Crystal	Space group	Case	Theory	Remark	Result
L12-ordered CoPt₃	-	chromium-for-cobalt substitution, 1 in 8	r2SCAN	doubtful	net spin moment of the cell 22.95 μB
orthorhombic BaAu₂SiSe₄(001) slab	No. 23	12.4 Å film	r²SCAN+rVV10	-	calculated smallest direct gap 1.661 eV
tetragonal Pb₂SSe(001) slab	No. 141	9.0 Å film	LDA	doubtful: it includes the strain energy of another functional's geometry	surface energy 0.4 J/m2
orthorhombic FeIrCo₄(110) slab	No. 47	6.2 Å film	PBEsol	not the ground state	work function 5.2 eV
Pt3Ag7	Pmm2	(110) surface, 4.6 Å film	PBEsol	doubtful	density of states within about 0.2 eV of the Fermi level 0.747 states/eV per atom
hexagonal Y₆AlTe₂(101̄0) slab	No. 189	7.1 Å film	HSE06	doubtful: it includes the strain energy of another functional's geometry	surface energy 0.7 J/m2
monoclinic CsRbTl₂I₄	No. 10	barium-for-cesium substitution, 1 in 4	HSE06	-	calculated widest gap near the Fermi level 3.677 eV; calculated gap between filled and empty levels 0.000 eV
rhombohedral lithium hexafluoroplumbate	No. 146	nickel-for-lithium substitution (site 1 of 2), 1 in 8	PBEsol	doubtful	substitution energy 3.6 eV
tetragonal PdTl₂Br₂Cl₄(100) slab	No. 139	10.4 Å film	HSE06	-	mean distance to the nearest neighbour 2.581 Å; distance between the film's outermost nuclei 10.31 Å; shortest distance between two atoms 2.300 Å
SnGe	P63/mmc	-	LDA	doubtful: it includes the strain energy of another functional's geometry	formation energy 0.0 eV/atom
trigonal Rb₂KRhCl₆	No. 164	-	HSE06	doubtful	hole mass (harmonic mean over directions) 5.139 m_e
monoclinic W₅Al	No. 12	-	SevenNet-0 (machine-learned potential)	-	formation energy -0.1 eV/atom
rhombohedral calcium hafnate(112̄0) slab	No. 148	5.5 Å film	PBEsol	-	ionization energy 6.0 eV
cubic MgYNiCu	No. 216	neutral magnesium-on-copper antisite defect, 32-atom cell	LDA	-	density of states within about 0.4 eV of the Fermi level 0.682 states/eV per atom
hexagonal Sc₃RuGa₂Zn₃	No. 189	-	PBEsol	-	density of states within about 0.4 eV of the Fermi level 0.778 states/eV per atom; shear modulus (Hill average) 34.74 GPa; Young's modulus (Hill average) 93.27 GPa; elastic constant C11 131.9 GPa; elastic constant C12 74.97 GPa; elastic constant C13 85.40 GPa
rhombohedral Na₂ZrTeO₆(112̄0) slab	No. 148	8.3 Å film	r2SCAN	-	ionization energy 6.8 eV